crystal	space group	case	expt.	functional	enthalpy of formation [eV/atom]
VO	R-3	-	VO (face-centred cubic, Fm-3m): formation enthalpy -431.8 kJ/mol (298 K)	r²SCAN	-2.2
CrLi2F6	P42/mnm	-	-	r²SCAN	-3.0
NiLa2Ba6C	P-3m1	NSP calculation	-	r²SCAN	0.0
Co4FeMnSi2	P4/mmm	-	-	PBE	-0.4
RbLiMoO4	Cc	-	-	HSE06	-2.2
Sr2ThSe4	Cmmm	-	-	HSEsol	-2.1
AlLiCs2P2	P-4m2	-	-	r2SCAN+rVV10	-0.7
PbReO4Cl	Pmn21	-	-	r2SCAN+rVV10	-1.7
ReO3	Pnma	-	ReO3 (cubic, Pm-3m): formation enthalpy -610.9 kJ/mol (298 K)	PBE	-1.2
FeZn3Te4	P-43m	-	-	PBE	-0.3
BeLiH3	P-1	-	-	r²SCAN	-0.3
Pd2Li2O5	P21/m	-	-	r²SCAN	-0.9